Within optPBE-vdW, Sc4AuCu2Cd (R-3m) is found to have a DOS within ~0.4 eV of EF of 0.932 states/eV per atom.
Within PBEsol, Ca2GeLaN (#123) is found to have a heat of formation of -0.97 eV/atom.
Within HSE06, FeNb2PtTa2 (#67) ((1,1) superlattice) is found to have a DOS within ~0.4 eV of EF of 0.613 states/eV per atom.
Within r²SCAN, GeHfO8Zr2 (#82) ((1,1) superlattice) is found to have a median optical excitation energy of 9.146 eV.
Fe2GeMn (#123) was studied in PET-OMat-S (machine-learned potential), where its volume per atom equals 12.2 Å³/atom.
AuPt3 (#221) was studied in LAK (remark: doubtful), where its DOS within ~0.4 eV of EF equals 1.079 states/eV per atom.
Within r²SCAN, Cu4Ge2SSe4Te (#8) ((2,2) superlattice) is found to have a crystallographic density Dx of 5.551 g/cm³, an average nearest-neighbor distance of 2.364 Å, a length of lattice vector a of 6.828 Å, a b lattice parameter of 11.76 Å, a cell parameter along the c axis of 13.04 Å and a β angle of the conventional unit cell of 90.01 deg.
Within rVV10, a 2D sheet of PbSe2Sn (180°-twisted bilayer, Pb-on-Sn stacking) (remark: doubtful) is found to have an E_vac − EF of 5.61 eV.